Within r2SCAN, trigonal As₂Au₂TbTl (P3̄m1, no. 164) is found to have a theoretical density of 10.53 g/cm³, a decomposition energy (negative if stable) of 51 meV atom⁻¹ and a DOS at E_F of 0.12 per eV per atom.
tetragonal Cr₄Mo (I4/m, no. 87) was studied in r2SCAN, where its theoretical density equals 7.49 g/cm³, its decomposition energy (negative if stable) equals 97 meV atom⁻¹, its atomization energy per atom equals 3.82 eV/atom and its DOS at E_F equals 0.22 per eV per atom.
monoclinic HfN₅Sc₅ (C2/m, no. 12) was studied in r2SCAN, where its theoretical density equals 5.71 g/cm³, its decomposition energy (negative if stable) equals 28 meV atom⁻¹, its atomization energy per atom equals 6.56 eV/atom and its DOS at E_F equals 0.28 per eV per atom.
hexagonal As₃Ca₅ (P6₃/mcm, no. 193) was studied in r2SCAN+rVV10, where its theoretical density equals 3.40 g/cm³, its decomposition energy (negative if stable) equals -29 meV atom⁻¹, its atomization energy per atom equals 3.86 eV/atom and its DOS at E_F equals 0.06 per eV per atom. As measured, it has a density of 3.42 g/cm³ (Mn5Si3 type, X-ray density, X-ray diffraction).
gamma-Ti3O5 (C2/c) was studied in r2SCAN+U, where its theoretical density equals 4.26 g/cm³ and its decomposition energy (negative if stable) equals 14 meV atom⁻¹. Measurements on it find a density of 4.35 g/cm³ (γ, monoclinic, X-ray density).
Within r2SCAN+rVV10, tetragonal Ag₂CaKTe₄ (I4mm, no. 107) is found to have a theoretical density of 5.86 g/cm³, a decomposition energy (negative if stable) of 18 meV atom⁻¹, an atomization energy per atom of 3.21 eV/atom and a DOS at E_F of 0.24 per eV per atom.
Sc2CoCuSn2 (P3m1) was studied in r2SCAN, where its theoretical density equals 6.60 g/cm³, its decomposition energy (negative if stable) equals 41 meV atom⁻¹, its atomization energy per atom equals 4.37 eV/atom and its DOS at E_F equals 0.46 per eV per atom.
orthorhombic Cu₄SiSr (Cmmm, no. 65) was studied in r2SCAN, where its theoretical density equals 6.52 g/cm³, its decomposition energy (negative if stable) equals 47 meV atom⁻¹, its atomization energy per atom equals 3.84 eV/atom and its DOS at E_F equals 0.42 per eV per atom.
Within r2SCAN+rVV10, orthorhombic AuOSc₃ (Imma, no. 74) is found to have a theoretical density of 7.01 g/cm³, a decomposition energy (negative if stable) of -85 meV atom⁻¹, an atomization energy per atom of 5.67 eV/atom and a DOS at E_F of 0.24 per eV per atom.
orthorhombic In₂IrLa (Cmcm, no. 63) was studied in r2SCAN, where its theoretical density equals 9.97 g/cm³, its decomposition energy (negative if stable) equals -10 meV atom⁻¹, its atomization energy per atom equals 4.66 eV/atom and its DOS at E_F equals 0.45 per eV per atom.
Within r2SCAN, cubic CGa₃Ti₃ (Fd3̄m, no. 227) is found to have a theoretical density of 6.17 g/cm³, a decomposition energy (negative if stable) of 118 meV atom⁻¹, an atomization energy per atom of 4.89 eV/atom and a DOS at E_F of 0.52 per eV per atom.
rhombohedral AlAsMgSe (R3m, no. 160) was studied in r2SCAN, where its theoretical density equals 3.48 g/cm³ and its atomization energy per atom equals 3.67 eV/atom.
Within r2SCAN, monoclinic KORb₆ (C2/c, no. 15) is found to have a theoretical density of 1.76 g/cm³, a decomposition energy (negative if stable) of 16 meV atom⁻¹, an atomization energy per atom of 1.43 eV/atom and a DOS at E_F of 0.57 per eV per atom.
Within r2SCAN, La2In3Ge3 (Pmmm) is found to have a theoretical density of 7.14 g/cm³, a decomposition energy (negative if stable) of 81 meV atom⁻¹, an atomization energy per atom of 3.84 eV/atom and a DOS at E_F of 0.51 per eV per atom.
ZnCoFe4O8 (R3m) was studied in r2SCAN+U, where its theoretical density equals 5.28 g/cm³ and its decomposition energy (negative if stable) equals 10 meV atom⁻¹.
Within r2SCAN, monoclinic CaLaN₄ (C2, no. 5) is found to have a theoretical density of 4.67 g/cm³, a decomposition energy (negative if stable) of 28 meV atom⁻¹, an atomization energy per atom of 5.01 eV/atom and a DOS at E_F of 0.47 per eV per atom.
Cu6Zn2Ge (P-1) was studied in r2SCAN, where its theoretical density equals 8.76 g/cm³, its decomposition energy (negative if stable) equals 44 meV atom⁻¹, its atomization energy per atom equals 3.38 eV/atom and its DOS at E_F equals 0.26 per eV per atom.
HfZrO4 (P21/c) was studied in r2SCAN+rVV10, where its theoretical density equals 7.31 g/cm³, its decomposition energy (negative if stable) equals 65 meV atom⁻¹ and its atomization energy per atom equals 7.78 eV/atom.
tetragonal GaPt₆Zr (P4/mmm, no. 123) was studied in r2SCAN, where its theoretical density equals 17.70 g/cm³, its decomposition energy (negative if stable) equals -2 meV atom⁻¹, its atomization energy per atom equals 6.13 eV/atom and its DOS at E_F equals 0.50 per eV per atom.
Within r2SCAN+rVV10, orthorhombic BeCdTe₂ (Pna2₁, no. 33) is found to have a theoretical density of 5.63 g/cm³, a decomposition energy (negative if stable) of 18 meV atom⁻¹ and an atomization energy per atom of 3.03 eV/atom.
Within HSE06, Ag4TeS5 (I4/m) is found to have a theoretical density of 6.09 g/cm³ and a decomposition energy (negative if stable) of 163 meV atom⁻¹.
Within r2SCAN, tetragonal Mg₅PbRh (P4/mmm, no. 123) is found to have a theoretical density of 4.85 g/cm³, a decomposition energy (negative if stable) of 17 meV atom⁻¹, an atomization energy per atom of 2.66 eV/atom and a DOS at E_F of 0.31 per eV per atom.
Within r2SCAN+rVV10, tetragonal In₄PSb₃ (I4̄2m, no. 121) is found to have a theoretical density of 5.52 g/cm³, a decomposition energy (negative if stable) of 21 meV atom⁻¹ and an atomization energy per atom of 3.02 eV/atom.
Within r2SCAN, trigonal Bi₄Mg₅Nd (P3̄m1, no. 164) is found to have a theoretical density of 6.28 g/cm³, a decomposition energy (negative if stable) of 30 meV atom⁻¹ and a DOS at E_F of 0.27 per eV per atom.